First-principles data

Within r²SCAN, β-zirconium monosilicide (Cmcm, #63) is found to have a real part ε_1 of the complex permittivity for 633 nm light of 1.3 and an ε_2 at 633 nm of 17.

intermetallic La₂Ni₅Ga₃ (Ibam, #72) was studied in r²SCAN, where its real part ε_1 of the complex permittivity for 633 nm light equals -7.9 and its ε_2 at 633 nm equals 19.

Within r²SCAN, AuAlSn (P4/nmm) is found to have a real part ε_1 of the complex permittivity for 633 nm light of -0.90 and an ε_2 at 633 nm of 33.

intermetallic HfNi₄Ga₃ (P4/mmm, #123) was studied in r²SCAN, where its real part ε_1 of the complex permittivity for 633 nm light equals 4.2 and its ε_2 at 633 nm equals 14.

intermetallic Nb₆PtGa (I4/mmm, #139) was studied in r²SCAN, where its real part ε_1 of the complex permittivity for 633 nm light equals -4.6 and its ε_2 at 633 nm equals 28.

Within r²SCAN, Zr2Ni6Zn (C2/m) is found to have a real part ε_1 of the complex permittivity for 633 nm light of -5.9 and an ε_2 at 633 nm of 20.

the strontium palladium phosphide Sr₄Pd₃P (Pmm2, #25) was studied in r²SCAN, where its real part ε_1 of the complex permittivity for 633 nm light equals 1.7 and its ε_2 at 633 nm equals 9.8.

Within r²SCAN, HfZr6Ti (Amm2) is found to have a real part ε_1 of the complex permittivity for 633 nm light of -4.4 and an ε_2 at 633 nm of 29.

the mercury bromide Hg₄Br (C2/m, #12) was studied in r²SCAN+rVV10, where its real part ε_1 of the complex permittivity for 633 nm light equals 5.9 and its ε_2 at 633 nm equals 12.

Within r²SCAN, intermetallic V₄Cr₂Ga (R3̄m, #166) is found to have a real part ε_1 of the complex permittivity for 633 nm light of 11 and an ε_2 at 633 nm of 26.

PdPt3Cu2 (P-3m1) was studied in r²SCAN, where its real part ε_1 of the complex permittivity for 633 nm light equals -15 and its ε_2 at 633 nm equals 19.

Within r²SCAN, LaCuGa2Si (Imm2) is found to have a real part ε_1 of the complex permittivity for 633 nm light of 2.4 and an ε_2 at 633 nm of 24.

La2Pd4AgZn3 (P-4m2) was studied in r²SCAN, where its real part ε_1 of the complex permittivity for 633 nm light equals -7.6 and its ε_2 at 633 nm equals 12.

intermetallic MgAg₅Zn₄ (P4/mmm, #123) was studied in r²SCAN, where its real part ε_1 of the complex permittivity for 633 nm light equals -9.6 and its ε_2 at 633 nm equals 5.9.

Heusler SnNi₂Li was studied in r²SCAN, where its real part ε_1 of the complex permittivity for 633 nm light equals -4.6 and its ε_2 at 633 nm equals 11.

HfPdPt (P-3m1) was studied in r²SCAN, where its real part ε_1 of the complex permittivity for 633 nm light equals 1.7 and its ε_2 at 633 nm equals 14.

ZnAl3 (R-3m) was studied in r²SCAN, where its real part ε_1 of the complex permittivity for 633 nm light equals -45 and its ε_2 at 633 nm equals 34.

ScPd7Sb2 (I4/mmm) was studied in r²SCAN, where its real part ε_1 of the complex permittivity for 633 nm light equals -2.4 and its ε_2 at 633 nm equals 29.

Within r²SCAN, intermetallic Mg₂Pd₂Ga₃ (C2/m, #12) is found to have a real part ε_1 of the complex permittivity for 633 nm light of -7.9 and an ε_2 at 633 nm of 21.

Within r²SCAN, Ni4Zn3 (R-3) is found to have a real part ε_1 of the complex permittivity for 633 nm light of -8.4 and an ε_2 at 633 nm of 17.

the lanthanum titanium platinum silicide La₂TiPt₄Si₃ (P4̄m2, #115) was studied in r²SCAN, where its real part ε_1 of the complex permittivity for 633 nm light equals 2.5 and its ε_2 at 633 nm equals 15.

Within r²SCAN, In₂Cu₂Pt₂ZrHf (P4̄m2, #115) is found to have a real part ε_1 of the complex permittivity for 633 nm light of 0.08 and an ε_2 at 633 nm of 17.

Within r²SCAN, intermetallic CoSn₈ (P6̄2m, #189) is found to have a real part ε_1 of the complex permittivity for 633 nm light of -23 and an ε_2 at 633 nm of 38.

intermetallic La₄IrAg₃ (P4/mmm, #123) was studied in r²SCAN, where its real part ε_1 of the complex permittivity for 633 nm light equals 1.7 and its ε_2 at 633 nm equals 12.